Calculated properties

formula; space group; theory; result; experiment
Mg2As2O7; P21/c; LDA; density 4.27 g/cm³; Mg2As2O7 (thortveitite type, C2/m): density = 3.982 g/cm³ (directly measured density)
Co6NbTe3; P2_1/m; r²SCAN; "density 7.52 g/cm³; energy above competing phases 266 meV/atom; cohesive energy 4.10 eV/atom; states at Fermi level 0.32 per eV per atom"; -